Calculated properties

formula	space group	method	energy of formation [eV per atom]
B2NP	R3m	DFT-LDA	-0.45